With WC, we obtain for a neutral Ti-on-Cr antisite defect (TiCr) in rhombohedral titanium chromium carbide TiCrC2 in R-3m, #166 (28-atom supercell) a density of states within about 0.4 eV of the Fermi level of 0.519 states/eV per atom.
Calculations on a (11-20)-oriented rhombohedral Ge2SiC surface in R3m, #160 (film 5.3 angstroms in thickness) with LDA (remark: doubtful) yield a density of states within about 0.2 eV of the Fermi level of 0.147 states/eV per atom.
Calculations on a (100)-oriented orthorhombic Zn3O2S surface in Imm2, #44 (film 3.5 angstroms in thickness) with GGA-PBE yield a surface energy of 0.38 J/m².
With GGA-PBE, we obtain for a neutral Mn-on-Cr antisite defect (MnCr) in thiospinel MnCr2S4 (28-atom supercell) (remark: not the ground state; doubtful: the moment doesn't fit the electron count, so bands are partly filled on this k-mesh) a net spin moment of the cell of 44.67 μB and a largest spin moment on one atom of 4.069 μB.
With PW91, we obtain for a (0001)-oriented 4H-Ge surface (13.3-Å-thick slab passivated with hydrogen) (remark: doubtful: the gap is so narrow that the bands may be crossed or inverted) a theoretical smallest direct gap of 0.084 eV.
With HSE06@PBE, we obtain for monoclinic ordered Sn0.5Ge0.5SSe in Pm, #6 a theoretical band gap of 0.88 eV.
Calculations on a thin (110)-oriented layer of RuTi intermetallic (film thickness ~9 Å) with GGA-PBEsol yield a density of states within about 0.2 eV of the Fermi level of 0.693 states/eV per atom.
Calculations on monoclinic HfSc3Ga2Al2 intermetallic in C2/m, #12 with GGA-PBE yield a mean distance from Sc to its 12 nearest neighbours of 3.000 Å and a mean distance from Hf to its 12 nearest neighbours of 3.000 Å.
Calculations on the (100) surface plane of tetragonal Ni3Fe intermetallic in I4/mmm, #139 (film 7.1 angstroms in thickness) with GGA-PBEsol yield a magnetic moment of 1.24 μB per atom.
Calculations on rhombohedral GeSb2Se4 in R-3m, #166 with PET-OMAD-S (machine-learned potential) (remark: doubtful: it relaxed to a cell whose proportions differ from the given one's by over 8%) yield a lowest optical phonon at the zone centre (negative if imaginary) of 36.73 cm⁻¹.
Calculations on ZrHfSiO6 in P2 with LDA yield a volume of 20.3 Å³ per atom.
Calculations on a (100)-oriented monoclinic ordered Hf0.5Ti0.5GeSi surface in C2, #5 (film 6.5 angstroms in thickness) with GGA-PBEsol yield a work function of 4.20 eV.
With LDA, we obtain for a (001)-oriented monoclinic ruthenium cobalt silicide RuCoSi2 surface in P21, #4 (film 4.6 angstroms in thickness) (remark: doubtful: it includes the strain energy of another functional's geometry) a surface energy of 2.46 J/m².
With PET-MAD-S 1.6 (machine-learned potential), we obtain for orthorhombic ordered Ta0.5Nb0.5P in Imm2, #44 (remark: without LO-TO splitting) a highest zone-center phonon of 366 cm⁻¹.
Calculations on a neutral missing C atom (VC) in orthorhombic Zr4CN in Cmmm, #65 (24 atoms per supercell, pure elements as reference) with PET-MAD-S 1.6 (machine-learned potential) yield a formation energy of 2.77 eV.
Calculations on the (100) surface plane of monoclinic Ti2Mo3 intermetallic in C2/m, #12 (film 19.0 angstroms in thickness) with RPBE yield a density of states within about 0.2 eV of the Fermi level of 1.055 states/eV per atom.